First-principles data

According to r2SCAN+rVV10, the etch step (*O)SiF3 + HCl(g) + H2O(g) → *OH + H2O(g) + SiClF3(g) (HCl breaking the last Si-O back bond, with H2O as the proton's relay; once the site has reacted with 1 HF) on geminal-silanol-terminated α-quartz SiO<sub>2</sub>(0001) (9.7 OH nm⁻²) (1.44 nm² surface cell) has a Δμ per cell along the outward normal (final minus initial surface, any gaseous product removed) of 0.21 e Å.